Calculated properties

Q: What does RPBE//r2SCAN+rVV10 give for aniline adsorbed on bare Ta(110) (1.23 nm² cell) (remark: not checked against measurements)?
A: The molecular adsorption energy (negative if bound) is -1.33 eV.

Task: estimate the r2SCAN + T-matrix and Boltzmann transport result for a Cl substitutional on C in 3C-SiC (net charge +3 per defect, number density 1 x 10^20/cm^3, scattering by free charge carriers excluded) (remark: this method missed its lab check on dopants that give free carriers; the defect's scattering is probably a little low).
Answer: avg. phonon-defect relaxation rate 1/τ_def (f = 2 THz) 0.16 ns⁻¹, avg. phonon-defect relaxation rate 1/τ_def (f = 3 THz) 0.96 ns⁻¹, avg. phonon-defect relaxation rate 1/τ_def (f = 4 THz) 4.1 ns⁻¹, avg. phonon-defect relaxation rate 1/τ_def (f = 6 THz) 90 ns⁻¹, avg. phonon-defect relaxation rate 1/τ_def (f = 8 THz) 160 ns⁻¹ and avg. phonon-defect relaxation rate 1/τ_def (f = 12 THz) 96 ns⁻¹

Q: What does HSE06 give for wurtzite Al₀.₆₇Sc₀.₃₃N with Si on 2.08% of the cation sites and C on 2.08% of the anion sites (relaxed lattice parameters and positions (zero stress), one Al₃₁Sc₁₆SiCN₄₇ SQS, no configurational averaging) (remark: the same calculation in r2SCAN+rVV10 missed its lab check)?
A: The square of the thickness-mode electromechanical coupling factor kt is 21.2 %.

Task: estimate the optB88-vdW//rev-vdW-DF2 result for the decomposition of surface-bound (CH₃)₃CN to surface-bound CH₃C(CH₂)(CH₃)N and hydrogen adatom on W(110) (remark: not checked against measurements).
Answer: ΔrE for separately adsorbed species -0.18 eV

Q: What does r2SCAN+rVV10 give for a w-AlN(0001) capacitor (Al(001) electrodes, shorted, V = 0) (8 cation planes thick, fcc Al strained to fit the film, abrupt single-domain model, at the interface that the polarization points toward) (remark: not checked against measurements; an electrode reconstructed)?
A: The areal density of Al(film)–Al(electrode) contacts is 12.0 per nm², the d_min(film Al–electrode Al) is 2.70 angstrom and the mean Al–Al contact length across the film/electrode interface is 2.74 angstrom.

Q: What does r2SCAN with a full core hole give for an O atom (neighbours Ga at 1.79 Å (which has 4 O), In at 2.09 Å (5 O), In at 2.21 Å (4 O); 2.82 Å from the defect) at an O vacancy (charge 0; the missing O was bonded to 1 In, 1 Ga and 1 Zn; nearest metals In at 1.5 Å, Zn at 1.7 Å, Ga at 2.7 Å, Zn at 2.9 Å and Zn at 3.5 Å) in a-InGaZnO₄ at a low density of 4.75 g/cm³ (spectral broadening 1 eV, measured ZnO peak used as the energy calibration standard) (remark: not checked against measurements; a learned potential made the glass; includes a lasting rearrangement of the glass)?
A: The X-ray absorption cross-section σ at O K-edge peak 1 of 4 is 0.88 Mb, the absolute height of the 2nd of 4 peaks in the oxygen K-edge absorption spectrum is 0.88 Mb, the O K-edge XANES intensity at the top of peak 3 of 4 (as a cross section) is 0.75 Mb and the O K-edge NEXAFS peak height (absolute cross section, 4th of 4 peaks) is 0.52 Mb.

Q: What does CCSD(T)//ωB97X-D3(BJ) give for the gas-phase dissociative ionization e⁻ + InCl2(OMe) → InCl2⁺ + OCH3 + 2 e⁻ (remark: not checked against measurements)?
A: The 0 K thermochemical threshold energy is 11.11 eV.

Task: estimate the PBEsol on r2SCAN+rVV10 geometries result for a (001) superlattice of rutile TiO2 and ZrO2 (3 and 1 cation planes in turn, stress-free, space group Imma, the ideal rutile cell's axes a ≤ b) (remark: not checked against measurements).
Answer: average Born effective charge of O along the a axis -2.89 e, average O Born charge Z* parallel to b -2.89 e and mean Z*cc(O) -3.51 e

Q: What does harmonic transition-state theory on rev-vdW-DF2 give for the NiSi(111) surface reaction SiIN(C(CH₃)(NCH(CH₃)₂))(CH(CH₃)₂) → iPr-amd + SiI (Ni/Si termination, all species adsorbed) (iPr-amd: N,N'-diisopropylacetamidinate) (remark: this method missed its lab check on barriers; the surface itself rearranges; the saddle has no imaginary mode on a rigid slab; the saddle is mainly another motion than the bond's breaking)?
A: The decadic logarithm of the forward rate coefficient in s⁻¹ at 200 °C is 9.7, the decadic logarithm of the forward rate coefficient in s⁻¹ at 300 °C is 10.3 and the decadic logarithm of the forward rate coefficient in s⁻¹ at 400 °C is 10.7.

Q: What does HSE06 give for NH on P's site in free-standing monolayer phosphorene (remark: a charge is only barely stable)?
A: The q at EF = E_VBM + Eg/2 is 0.00 e, the most positive stable charge state is 1 e and the q_min (stable charge states) is -1 e.

Q: What does r2SCAN give for interstitial N next to interstitial N in diamond cubic Si [Fd-3m] (charge 0, C2h symmetry, local vibrational mode: the 5th highest of 8, mostly of atoms other than the defect's N and N)?
A: The mode KE fraction on one Si at 1.73 Å from defect N (max. of 4 values) is 0.39, the 2nd highest kinetic energy distribution (KED) fraction among the 4 silicon atoms 1.73 Å from the defect's nitrogen is 0.39, the mode KE fraction on one Si at 1.73 Å from defect N (3rd highest of 4 values) is 0.04, the kinetic energy fraction of the mode localized on the 4th largest contributor of the 4 Si neighbors at 1.73 Å from the defect N is 0.04, the mode kinetic energy fraction on one of the two defect N atoms is 0.03 and the proportion of the vibrational mode's kinetic energy carried by the other atom of the defect's N pair is 0.03.

Q: What does harmonic transition-state theory on optB88-vdW//rev-vdW-DF2 give for the reaction Ru(CH3)Cp(CO)2* → Ru(CH3)Cp(CO)* + CO* on Ru(0001) (remark: the same calculation in rev-vdW-DF2 missed its lab check on barriers; the saddle has no imaginary mode on a rigid slab; it probably has a faster way to split)?
A: The decadic logarithm of the forward rate coefficient in s⁻¹ at 200 °C is 12.1, the decadic logarithm of the forward rate coefficient in s⁻¹ at 300 °C is 12.3, the decadic logarithm of the forward rate coefficient in s⁻¹ at 400 °C is 12.4, the log10 kb (s⁻¹ per site, unit coverages) at 300 °C is 6.4 and the common logarithm of the reaction probability per molecule striking the surface from the gas at 300 °C is 0.0.

Task: estimate the HSE06 result for ytterbium-doped Hf₀.₅Zr₀.₅O₂ in the polar Pca2_1 phase, Yb on 12.5% of cation sites with compensating V_O on 3.12% of O sites (relaxed lattice parameters and positions (zero stress), one Hf₁₄Zr₁₄Yb₄O₆₂ SQS, no configurational averaging).
Answer: mean static relative permittivity at constant strain 23.9, static dielectric constant along the long a axis at fixed strain 19.9, low-frequency dielectric constant along [010], clamped cell 23.7 and static relative permittivity εr along the polar c-axis at constant strain 28.2

Task: estimate the HSE06 result for the complex formed by a Ti substitutional on Hf and interstitial H in monoclinic HfO₂ [P2₁/c] (energetically preferred configuration in each charge state) (remark: the pair may not be bound; the supercell may bias an open shell's anisotropy; not checked against measurements).
Answer: Fermi level above EV at which the stable charge state changes between 0 and -2, for a hydrostatic volume change of -1.5% 4.443 eV, Fermi level above EV at which the stable charge state changes between 0 and -2, for a hydrostatic volume change of +1.5% 4.361 eV, ε(0/-2) − E_VBM at +2% biaxial (001) strain 4.319 eV, ε(0/-2) − E_VBM under [100] uniaxial stress at -1% strain 4.439 eV and ε(0/-2) − E_VBM under [100] uniaxial stress at +1% strain 4.347 eV

Task: estimate the HSE06 on r2SCAN+rVV10 geometries result for a V_Ga–O_N defect pair at the 180° domain wall on the (213̄0) plane of wurtzite GaN (IDB*, kink density 1 per 2.5 cells, wall displacement via kink migration, defect charge state q = -2, located at (0.333, 0.667, 0) and (-0.333, 0.333, 0) in the non-polar reference (parent) cell, wall coverage one per 87 Å²) (remark: not checked against measurements).
Answer: domain-wall propagation barrier in the absence of the defect, at equal wall area 1.137 eV

Q: What does r2SCAN give for a free-standing [001] nanowire (d = 0.96 nm) of tetragonal CuAl₂ [I4/mcm] (24 atoms/cell, cell formula Al₁₆Cu₈, 300 K, I ∥ wire axis) (remark: not checked against measurements; partly reconstructed from the ideal cut; very sensitive to the Fermi level)?
A: The conductance in the ballistic limit (Fermi energy shifted by -0.2 eV) is 4.24 G₀, the conductance in the ballistic limit (Fermi energy shifted by -0.1 eV) is 5.64 G₀, the conductance in the ballistic limit (Fermi energy shifted by +0.1 eV) is 2.55 G₀ and the conductance in the ballistic limit (Fermi energy shifted by +0.2 eV) is 2.69 G₀.